Simulation summary

cyclo[C(CH3)CH(O)CHCCH]* + O* → cyclo[C(CH3)CCCHCH(O)]* + OH* on Ir(100) by rev-vdW-DF2 (remark: this method missed its lab check) => activation barrier from the separately adsorbed reactants 1.32 eV
reaction Ru(Me-amd)2(CO)2* + O* → Ru(Me-amd)(CO)2* + CH3NC(CH3)(O)NCH3* on Ru(0001) precovered with 7.5 O per nm², 1.59 nm² cell, Me-amd: N,N'-dimethylacetamidinate by r2SCAN+rVV10//rev-vdW-DF2 (remark: the same calculation in rev-vdW-DF2 missed its lab check on clean surfaces' barriers; the barrier may be far too high, as the path may not begin at the reactant's lowest pose; the barrier may be too low, as DFT didn't follow the whole path; a lower path may have been missed; only an estimate, as no saddle converged) => activation barrier from the separately adsorbed reactants 4.47 eV
elementary step acac* + H2O* -> Hacac* + OH* on the Rh(100) surface, Hacac: acetylacetone (enol), acac: acetylacetonate by rev-vdW-DF2 (remark: this method missed its lab check) => activation barrier from the separately adsorbed reactants 0.13 eV
the reaction NiCl2* + Al* → AlCl* + NiCl* on Al-terminated NiAl(100) by RPBE//rev-vdW-DF2 (remark: the saddle is only one stage's, and another may be higher; DFT didn't follow the whole path) => activation barrier from the separately adsorbed reactants 0.73 eV
surface reaction WCl5(ads) + AlH3(ads) → AlH3Cl(ads) + WCl4(ads) on W(110) by r2SCAN+rVV10//rev-vdW-DF2 (remark: the same calculation in rev-vdW-DF2 missed its lab check; close to its periodic image, so may depend on the cell's size; only an estimate, as no saddle converged) => activation barrier from the separately adsorbed reactants 0.12 eV
reaction Co(EtCp)2* + H* → Co(EtCp)* + EtCpH* on Co/Si-terminated CoSi2(110), EtCpH: 1-ethylcyclopentadiene by r2SCAN+rVV10//rev-vdW-DF2 (remark: the same calculation in rev-vdW-DF2 missed its lab check; DFT didn't follow the whole path) => activation barrier from the separately adsorbed reactants 1.51 eV
surface reaction Al(CH3)2ClI* + Cu* → Al(CH3)ClI* + Cu(CH3)* on θ-CuAl2(101) with a mixed Al/Cu surface termination by r2SCAN+rVV10//rev-vdW-DF2 (remark: the same calculation in rev-vdW-DF2 missed its lab check) => activation barrier from the separately adsorbed reactants 1.31 eV
reaction ScCp2Cl* + H* → ScCpCl* + CpH* on Al/Sc-terminated Al3Sc(111) precovered with 10.3 H per nm², slab cell with a surface area of 2.03 nm² by optB88-vdW//rev-vdW-DF2 (remark: the same calculation in rev-vdW-DF2 missed its lab check on clean surfaces' barriers; only an estimate, as no saddle converged) => activation barrier from the separately adsorbed reactants 1.56 eV